First-principles data

At the r²SCAN level, rhombohedral Cs₃Sc₂AlSb₃H₃ (R3) (remark: doubtful) shows a hole mass (harmonic mean over directions) of 1.827 m_e.
At the mBEEF level, tetragonal BeZnS₂ (I4̄2d) shows a hole mass (harmonic mean over directions) of 0.644 m_e.
According to mTASK, trigonal AlBiCl₆ (P312) (remark: doubtful) has a hole mass (harmonic mean over directions) of 3.374 m_e.
According to PBEsol, rhombohedral SrMgCdAs₂O₈ (R3) (remark: doubtful) has a hole mass (harmonic mean over directions) of 3.625 m_e.
At the PBEsol level, monoclinic AgHfNbO₅ (C2/c) (remark: doubtful) shows a hole mass (harmonic mean over directions) of 4.095 m_e.
According to r²SCAN, tetragonal Cd₃Hg₂SeTe₄ (I4̄m2) has a hole mass (harmonic mean over directions) of 0.137 m_e.
According to r²SCAN, rhombohedral CsNa₂InCl₆ (R3) (remark: doubtful) has a hole mass (harmonic mean over directions) of 4.234 m_e.
According to r2SCAN+D3(BJ), tetragonal AgGa₃P₂Se₂ (P4̄m2) has a hole mass (harmonic mean over directions) of 0.303 m_e.